- Y4AsP2Te (space group Cmmm), on the lattice of Sc4AsP2Te: HSE06 calculated bandgap 0.00 eV
- Ga2B2As3Sb (space group #160): HSEsol calculated bandgap 0.77 eV
- HfTi3CN3 (space group Pm-3m): HSEsol calculated bandgap 0.00 eV
- SrCu3Ag2 (space group #191): HSE06 calculated bandgap 0.00 eV
- fergusonite YNbO4 (space group C2/c): RS-DDH calculated bandgap 5.79 eV [measured: optical gap 4.3 eV (luminescence excitation spectrum)]
- TiGe3O8 (space group #10): PBEsol+U calculated bandgap 1.70 eV
- Na2InSbIBr5 (space group P1): PBEsol calculated bandgap 1.44 eV
- AuAgCl6 (space group #149): WC (remark: doubtful: the gap is so narrow that the bands may be crossed or inverted) calculated bandgap 0.13 eV
- ZrRhBi (space group F-43m): TASK calculated bandgap 1.26 eV
- HfV3 (space group Fm-3m): LDA calculated bandgap 0.00 eV
- Zr2Pd4ZnAl (space group #164): HSE06 calculated bandgap 0.00 eV
- BaTiAs2 (space group #194), constrained to the BaHfAs2 lattice: HSE06 calculated bandgap 0.00 eV
- Sc2In2AlN5 (space group R3m), at 2 GPa: HSE06 calculated bandgap 2.98 eV
- bismuth arsenate (BiAsO4) (space group #60): HISS calculated bandgap 4.96 eV
- ZrSHCl (space group #160), [1-100] axis strained uniaxially by -1.2%: DD-r2SCANH calculated bandgap 3.30 eV
- ZrIr2In (space group #123): LDA calculated bandgap 0.00 eV
- RbAsH (space group #2): r2SCAN calculated bandgap 0.60 eV
- NaIn2ClBr2 (space group #139): evGW@r2SCAN calculated bandgap 3.12 eV
- Ca2Mg2AsSe2Cl (space group #44): PBE0 calculated bandgap 3.02 eV
- Nb3CN2 (space group #38): PBEsol calculated bandgap 0.00 eV
- TaZrS3Te (space group #156), constrained to the TaMoS3Te lattice: HSE06+D3(BJ) calculated bandgap 0.00 eV
- IrSi2 (space group P-62m), on the lattice of IrGa2: PBEsol calculated bandgap 0.00 eV
- rubidium hydrosulfide (RbHS) (space group #11), constrained to the KHS lattice: HSE06 calculated bandgap 4.58 eV
- ZnSiN2 (space group R-3m): DD-RSH-CAM calculated bandgap 4.32 eV
- AuAg2In (space group #119): PBEsol calculated bandgap 0.00 eV
- NaInS2 (space group #166), constrained to the NaInSe2 lattice: PBEsol calculated bandgap 1.39 eV [measured: unstrained NaInS2 (R-3m): band gap 2.3 eV]
- L12 Ni3Ge (space group Pm-3m): WC calculated bandgap 0.00 eV
- AlB4N5 (space group I-4), at 8 GPa: HSE06 calculated bandgap 5.41 eV
- Sr6SiGeO2 (space group Imm2), at 1.5 GPa: rev-vdW-DF2 (remark: doubtful: the cell isn't fully relaxed) calculated bandgap 0.03 eV
- LiBeAs (space group #194): TASK calculated bandgap 2.24 eV
- Pt2CuAl (space group P4/mmm): HSE12 calculated bandgap 0.00 eV
- NbNi2Mg (space group #123): HSE06 calculated bandgap 0.00 eV